Computed values

When NaLi2AgI4 in Aem2 is calculated with PET-MAD-S 1.6+D3(BJ) (machine-learned potential), the G_VRH is 2.78 GPa, the Hill-averaged Young's modulus is 7.92 GPa, the maximum phonon frequency at Γ (simulation cell) is 315.3 cm^-1, the relative energy vs. I-42m ordering is -0.015 meV/atom, the isotropic Poisson ratio (VRH) is 0.424 and the aggregate compressional wave velocity VP is 2.327 km s⁻¹.
We ran DFT (PBEsol) on sodium scandium telluride (NaScTe2) in P63/mmc and found that its G_VRH is 16.68 GPa, its Hill-averaged Young's modulus is 43.25 GPa, its elastic stiffness c11 is 68.09 GPa, its elastic stiffness c12 is 21.49 GPa and its elastic stiffness c13 is 20.43 GPa.
We ran PET-MAD-S 1.6 (machine-learned potential) on intermetallic Sc2Ru4GaSn in P4/mmm and found that its G_VRH is 71.99 GPa, its Hill-averaged Young's modulus is 188.2 GPa, its elastic stiffness c11 is 259.5 GPa, its elastic stiffness c12 is 108.0 GPa, its elastic stiffness c13 is 116.7 GPa and its elastic stiffness c33 is 264.4 GPa.
When Au2Al2SeS3 in C2 (on the lattice of Ag2Al2SeS3) is calculated with PET-MAD-S 1.6 (machine-learned potential), the G_VRH is 17.97 GPa, the Hill-averaged Young's modulus is 45.71 GPa, the isotropic Poisson ratio (VRH) is 0.272, the aggregate compressional wave velocity VP is 3.126 km s⁻¹, the polycrystalline shear wave velocity is 1.750 km s⁻¹ and the elastic Debye temperature θD is 206.8 K.
When Na6Cs3SbAs2O12 in I222 is calculated with SevenNet-0 (machine-learned potential), the G_VRH is 17.82 GPa, the Hill-averaged Young's modulus is 46.12 GPa, the isotropic Poisson ratio (VRH) is 0.294, the aggregate compressional wave velocity VP is 3.992 km s⁻¹, the polycrystalline shear wave velocity is 2.156 km s⁻¹ and the elastic Debye temperature θD is 273.1 K.
We ran SevenNet-0+D3(BJ) (machine-learned potential) on indium aluminum phosphide (InAl2P3) in Imm2 and found that its G_VRH is 31.55 GPa, its Hill-averaged Young's modulus is 84.31 GPa, its isotropic Poisson ratio (VRH) is 0.336, its empirically predicted hardness HV is 4.764 GPa, its aggregate compressional wave velocity VP is 6.205 km s⁻¹ and its polycrystalline shear wave velocity is 3.082 km s⁻¹.
We ran DFT (PBEsol) on La2MgSiO6 in R-3 (remark: doubtful: two programs disagree under PBEsol) and found that its G_VRH is 70.25 GPa, its Hill-averaged Young's modulus is 186.0 GPa, its elastic stiffness c12 is 153.1 GPa, its isotropic Poisson ratio (VRH) is 0.324, its aggregate compressional wave velocity VP is 6.465 km s⁻¹ and its polycrystalline shear wave velocity is 3.299 km s⁻¹.
When intermetallic Ir7Cd in Fm-3m (lattice fixed to that of Ir7Ga) is calculated with GFN1-xTB (tight binding), the G_VRH is 129.2 GPa, the Hill-averaged Young's modulus is 334.0 GPa, the elastic stiffness c11 is 379.5 GPa, the elastic stiffness c12 is 213.8 GPa, the elastic stiffness c44 is 173.9 GPa and the isotropic Poisson ratio (VRH) is 0.293.
We ran PET-OMat-S (machine-learned potential) on intermetallic MnCo2In in Fm-3m (lattice fixed to that of MnCo2Al) and found that its G_VRH is 112.8 GPa, its Hill-averaged Young's modulus is 305.6 GPa, its elastic stiffness c11 is 428.0 GPa, its elastic stiffness c12 is 313.7 GPa, its elastic stiffness c44 is 177.3 GPa and its isotropic Poisson ratio (VRH) is 0.355.
When Ba2Zn2Se3S in C2/m is calculated with PET-OMat-S+D3(BJ) (machine-learned potential), the G_VRH is 12.82 GPa, the Hill-averaged Young's modulus is 33.08 GPa, the maximum phonon frequency at Γ (simulation cell) is 282.0 cm^-1, the relative energy vs. Pm ordering is 1.268 meV/atom, the isotropic Poisson ratio (VRH) is 0.290 and the aggregate compressional wave velocity VP is 3.248 km s⁻¹.
When intermetallic Fe3PdNi12 in P4/mmm is calculated with PET-OMat-S (machine-learned potential), the G_VRH is 90.63 GPa, the Hill-averaged Young's modulus is 232.6 GPa, the elastic stiffness c11 is 251.4 GPa, the elastic stiffness c12 is 142.8 GPa, the elastic stiffness c13 is 141.8 GPa and the elastic stiffness c33 is 252.8 GPa.
When scandium tin nitride (Sc2SnN3) in P-3m1 is calculated with PET-OMAD-S (machine-learned potential), the G_VRH is 121.4 GPa, the Hill-averaged Young's modulus is 297.2 GPa, the elastic stiffness c11 is 346.4 GPa, the elastic stiffness c12 is 95.09 GPa, the elastic stiffness c13 is 92.82 GPa and the elastic stiffness c33 is 361.7 GPa.